DFT results

## K2Ag4BiAs (Pmm2, orthorhombic)
DFT-HSE06 results
B_0: 21 GPa

## BaRhGeSi2 (I4mm, tetragonal)
HSEsol results
B_0: 102 GPa

## Sc3SiC (Pm-3m, cubic)
DFT-r2SCAN results
B_0: 114 GPa

## TiRuPdGa (I-4m2)
DFT-HSE06 results
B_0: 208 GPa

## Au2Cu2SnSb (R3m)
DFT-PBEsol results
B_0: 98 GPa

## BaSr3Te4 (Cmmm)
DFT-PBEsol results
B_0: 35 GPa

## CsRb3AuICl2 (Pm, monoclinic)
MACE-MPA-0+D3(BJ) (machine-learned potential) results
B_0: 14 GPa

## AgIr2Cu (P4/mmm, tetragonal)
DFT-PBEsol results
B_0: 234 GPa